DFT results

- baddeleyite (zirconium(IV) oxide), Hg(Zr) center, total magnetization (μB): 0 for q = 0, 1 for q = -1, metastable minimum for q = 0: DD-r2SCAN (remark: a lower electronic state was found; one charge is never the lowest (negative U); such values missed their lab check) photoluminescence linewidth at 0 K for recombination of a conduction-band electron with the defect in charge state 0 0.54 eV
- 4H-carborundum, Mo(Si) center, quasi-cubic Si site, spin moment 1 μB in charge state +1 and 2 μB in charge state 0: HSE06 (remark: such values missed their lab check) photoluminescence linewidth at 0 K for recombination of a conduction-band electron with the defect in charge state +1 0.39 eV, FWHM at 0 K of the luminescence from hole capture by a centre of charge 0 0.40 eV
- hexagonal lanthanum sesquioxide (space group P-3m1), V(O) center, on O bonded to 4 La at 2.39 Å on average, magnetization 0 μB per cell at charge +2 and 1 μB per cell at charge +1, not the lowest-energy form at charge +1: HSE06 (remark: the host also self-traps holes; such values missed their lab check) FWHM at 0 K of the luminescence from hole capture by a centre of charge +1 0.44 eV
- β-gallium sesquioxide (space group C2/m), Ag(Ga) center, at the Ga site with 6 O neighbors (average distance 2.00 Å), spin moment 0 μB in the +2 charge state and 1 μB in the +1 charge state: HISS (remark: a lower electronic state was found; such values missed their lab check) photoluminescence linewidth at 0 K for recombination of a conduction-band electron with the defect in charge state +2 0.52 eV
- alpha-Al2O3 (space group R-3c), interstitial Co, net spin 3 μB at charge +2 and 2 μB at charge +1: DD-r2SCAN (remark: such values missed their lab check) photoluminescence linewidth at 0 K for recombination of a conduction-band electron with the defect in charge state +2 0.79 eV, FWHM at 0 K of the luminescence from hole capture by a centre of charge +1 0.80 eV
- beta-trisilicon tetranitride (space group P6_3/m), Ta(Si) center, N↑ − N↓ equivalent to 0 μB at q = +1 and 1 μB at q = 0: HISS (remark: such values missed their lab check) photoluminescence linewidth at 0 K for recombination of a conduction-band electron with the defect in charge state +1 0.52 eV, FWHM at 0 K of the luminescence from hole capture by a centre of charge 0 0.53 eV
- monoclinic hafnium(IV) oxide, Pd(Hf) center, N↑ − N↓ equivalent to 0 μB at q = 0 and 1 μB at q = -1: HSE06 (remark: such values missed their lab check) photoluminescence linewidth at 0 K for recombination of a conduction-band electron with the defect in charge state 0 0.60 eV
- diamond cubic elemental silicon (space group Fd-3m), Pd(Si) center, N↑ − N↓ equivalent to 0 μB at q = +2 and 1 μB at q = +1: DD-r2SCAN (remark: such values missed their lab check) photoluminescence linewidth at 0 K for recombination of a conduction-band electron with the defect in charge state +2 0.10 eV
- B4 zinc monoxide, V(Zn) center, N↑ − N↓ equivalent to 3 μB at q = +1 and 2 μB at q = 0: HSE06 (remark: such values missed their lab check) photoluminescence linewidth at 0 K for recombination of a conduction-band electron with the defect in charge state +1 0.31 eV
- low quartz (silicon(IV) oxide), Cu(i) center, total magnetization (μB): 1 for q = 0, 0 for q = -1, metastable minimum for q = -1: r2SCAN (remark: one charge is never the lowest (negative U); such values missed their lab check) FWHM at 0 K of the luminescence from hole capture by a centre of charge -1 0.62 eV
- germanium-I, Pt(Ge) center, N↑ − N↓ equivalent to 1 μB at q = +1 and 0 μB at q = 0: DD-r2SCAN (remark: the spin is unsure; such values missed their lab check) photoluminescence linewidth at 0 K for recombination of a conduction-band electron with the defect in charge state +1 0.05 eV
- wurtzite aluminium nitride (space group P6_3mc), Ge(N) center, N↑ − N↓ equivalent to 1 μB at q = 0 and 0 μB at q = -1: DD-r2SCAN (remark: such values missed their lab check) photoluminescence linewidth at 0 K for recombination of a conduction-band electron with the defect in charge state 0 0.50 eV, FWHM at 0 K of the luminescence from hole capture by a centre of charge -1 0.49 eV
- wurtzite gallium mononitride, Co(i) center, N↑ − N↓ equivalent to 3 μB at q = +2 and 2 μB at q = +1: HSE06 (remark: such values missed their lab check) photoluminescence linewidth at 0 K for recombination of a conduction-band electron with the defect in charge state +2 0.42 eV
- monoclinic indium gallium zinc oxide (InGaZnO4) (space group P2/m), nearest-neighbor V(In)–Li(Zn) pair, cation-ordered structure, In site coordinated by 6 O, average distance 2.19 Å, total magnetic moment 2 μB for q = -2 and 1 μB for q = -3: HISS (remark: one charge is never the lowest (negative U); the pair isn't bound at some charges; such values missed their lab check) FWHM at 0 K of the luminescence from hole capture by a centre of charge -3 0.50 eV
- zircon-type hafnium(IV) silicate, V(Si) center, total magnetization (μB): 1 for q = -1, 2 for q = -2, metastable minimum for q = -1: HISS (remark: may be a broken-symmetry spin state; one charge is never the lowest (negative U); the spin is unsure; such values missed their lab check) photoluminescence linewidth at 0 K for recombination of a conduction-band electron with the defect in charge state -1 0.57 eV, FWHM at 0 K of the luminescence from hole capture by a centre of charge -2 0.58 eV
- zinc-blende Si0.5Ge0.5, V(Si) center, ordered compound, not a random alloy, M_tot(q = 0) = 2 μB, M_tot(q = -1) = 3 μB, q = 0 in a local, not global, energy minimum: HSE06 (remark: the spin is unsure; such values missed their lab check) photoluminescence linewidth at 0 K for recombination of a conduction-band electron with the defect in charge state 0 0.10 eV, FWHM at 0 K of the luminescence from hole capture by a centre of charge -1 0.05 eV